Computed values

* zincblende ZnS, Li-on-Zn substitution (LiZn): r2SCAN meta-GGA nearest-neighbour distance dNN of Li (neighbour: S), charge 0 2.28 Å, off-center displacement of Li (charge state 0) 0.25 Å